Simulation summary

TiHfSi2 [Pmmm]
functional: PET-OMat-S (machine-learned potential)
formation energy from the elements: -0.47 eV per atom

Co2Ni3Si10 [I4/mmm], at 6 GPa
functional: PW91
calculated VBM–CBM gap: 0.00 eV